α-aluminum(III) oxide (R-3c), pair made of Ga incorporated on the Al sublattice and H at an interstitial site, charge -1, atom: Al with 1 H at 1.75 Å and 6 O at 1.87 to 2.09 Å, 1.8 Å from the defect by r2SCAN ΔSCF (remark: such values missed their lab check, which had only other elements) => Al 2p core-level shift relative to the perfect crystal -0.34 eV, initial-state term of ΔE_B(Al 2p) (defective minus perfect crystal) -0.16 eV, final-state contribution to the Al 2p core-level shift relative to the perfect crystal -0.18 eV
AlN (aluminium nitride), Ir incorporated on the Al sublattice, charge +2, atom: Al with 4 N at 1.86 to 1.95 Å, 3.0 Å from the defect by r2SCAN ΔSCF (remark: such values missed their lab check, which had only other elements) => Al 2p core-level shift relative to the perfect crystal 1.04 eV, initial-state term of ΔE_B(Al 2p) (defective minus perfect crystal) 1.09 eV, final-state contribution to the Al 2p core-level shift relative to the perfect crystal -0.05 eV